Computed values

Calculations on Mn₂NbTa in P4/mmm (fixed HfNbMn₂ cell) with DFT (LDA) yield a theoretical band gap Eg of 0.0 eV.